Calculated properties

Q: What does TASK give for K₅Na₃Ta₅Nb₃O₂₄ in #1?
A: The TASK-calculated energy separation between the lowest direct gap and the fundamental gap is 0.00 eV.

Q: What does TASK give for Sn₂O₃ in #148?
A: The TASK-calculated energy separation between the lowest direct gap and the fundamental gap is 0.00 eV.

Q: What does TASK give for Mg2Sn2AsP3 in C2?
A: The TASK-calculated energy separation between the lowest direct gap and the fundamental gap is 0.02 eV.

Task: estimate the TASK result for chalcopyrite AgAlTe₂.
Answer: TASK-calculated energy separation between the lowest direct gap and the fundamental gap 0.00 eV

Q: What does TASK give for Cd3BeS4 in Pmn21?
A: The TASK-calculated energy separation between the lowest direct gap and the fundamental gap is 0.00 eV.

Q: What does TASK give for AgZnInSe₃ in #8?
A: The TASK-calculated energy separation between the lowest direct gap and the fundamental gap is 0.02 eV.

Task: estimate the TASK result for Hf₃WN₆ in #36.
Answer: TASK-calculated energy separation between the lowest direct gap and the fundamental gap 0.29 eV

Q: What does TASK give for Ag₂BeGeS₄ in #82?
A: The TASK-calculated energy separation between the lowest direct gap and the fundamental gap is 0.03 eV.

Q: What does TASK give for LiCd₂InSe₄ in #8?
A: The TASK-calculated energy separation between the lowest direct gap and the fundamental gap is 0.00 eV.

Task: estimate the TASK result for CaTi₂O₅ in #59.
Answer: TASK-calculated energy separation between the lowest direct gap and the fundamental gap 0.00 eV